Computed values

amorphous InGaZnO4 (cooled at 3 K/ps), O atom (bonded to 1 In and 2 Ga; 2.55 Å from the defect) at an O vacancy holding two H (charge 0; as two H on metals; the missing O was bonded to 3 In and 1 Zn; nearest metals Zn at 1.9 Å, In at 2.2 Å, In at 2.2 Å, In at 2.3 Å and Ga at 3.1 Å)
functional: LAK on r2SCAN geometries
remark: such values missed their lab check; a learned potential made the glass
¹⁷O C_Q: 5.20 MHz